Calculated properties

formula & symmetry & theory & result \\
\hline
NaPdS2O8 & C2/m, #12 & DFT (r2SCAN) & size of the S NMR quadrupolar coupling CQ 5.61 MHz; highest S NQR frequency 2.89 MHz \\
GaNbTiN & P-6m2, #187 & DFT (r2SCAN) & size of the Nb NMR quadrupolar coupling CQ 24.9 MHz; highest Nb NQR frequency 4.15 MHz; principal component of the electric field gradient at the nitrogen site 0.15 ×10²¹ V/m²; asymmetry parameter η of the N EFG tensor 0.00; size of the N NMR quadrupolar coupling CQ 0.076 MHz; highest N NQR frequency 0.057 MHz \\
HfH2S & R3m, #160 & DFT (r2SCAN) & size of the S NMR quadrupolar coupling CQ 5.06 MHz; highest S NQR frequency 2.53 MHz \\
AlY3N2 & P63/mmc, #194 & DFT (r2SCAN) & size of the N NMR quadrupolar coupling CQ 0.156 MHz; highest N NQR frequency 0.117 MHz \\
In2Zn2Mg7 & C2/m, #12 & DFT (r2SCAN) & size of the In NMR quadrupolar coupling CQ 123 MHz; highest In NQR frequency 20.4 MHz \\
AlBa3Se4Cl & Pnma, #62 & r2SCAN+rVV10 & size of the Cl NMR quadrupolar coupling CQ 4.94 MHz; highest Cl NQR frequency 2.77 MHz \\
AlCoTa & P-62m, #189 & DFT (r2SCAN) & size of the Al NMR quadrupolar coupling CQ 5.48 MHz; highest Al NQR frequency 1.64 MHz \\
PdCaAs & P-6m2, #187 & DFT (r2SCAN) & size of the As NMR quadrupolar coupling CQ 18.4 MHz; highest As NQR frequency 9.21 MHz \\
C7H6ClN5Zn & Cc & r2SCAN+rVV10 & size of the Cl NMR quadrupolar coupling CQ 23.5 MHz; highest Cl NQR frequency 11.8 MHz \\
Zn2Ga8Al & C2/m & DFT (r2SCAN) & size of the Al NMR quadrupolar coupling CQ 1.94 MHz; highest Al NQR frequency 0.549 MHz \\
KRb3Cs2F6 & C2/m, #12 & DFT (r2SCAN) & size of the K NMR quadrupolar coupling CQ 1.20 MHz; highest K NQR frequency 0.624 MHz \\
NiCoGeO4 & P4122 & r2SCAN+U & size of the Co NMR quadrupolar coupling CQ 21.6 MHz; highest Co NQR frequency 4.47 MHz; principal component of the electric field gradient at the germanium site 2.10 ×10²¹ V/m²; asymmetry parameter η of the Ge EFG tensor 0.75; size of the Ge NMR quadrupolar coupling CQ 9.97 MHz; highest Ge NQR frequency 1.59 MHz \\
wurtzite-derived Mg2SbN3 & - & DFT (r2SCAN) & size of the Sb NMR quadrupolar coupling CQ 211 MHz; highest Sb NQR frequency 58.1 MHz \\
IrNi2Ba2 & R-3m, #166 & r2SCAN+rVV10 & size of the Ni NMR quadrupolar coupling CQ 6.52 MHz; highest Ni NQR frequency 3.26 MHz \\
C18H18FNO & P-1 & r2SCAN+rVV10 & size of the N NMR quadrupolar coupling CQ 5.05 MHz; highest N NQR frequency 3.96 MHz; principal component of the electric field gradient at the fluorine site 27.4 ×10²¹ V/m²; asymmetry parameter η of the F EFG tensor 0.13 \\
Ir2MnCa2 & C2/c, #15 & DFT (r2SCAN) & size of the Mn NMR quadrupolar coupling CQ 50.5 MHz; highest Mn NQR frequency 14.7 MHz \\